PbLa2S4 (I-42d)
functional: r2SCAN+rVV10
heat of formation: -2.00 eV atom⁻¹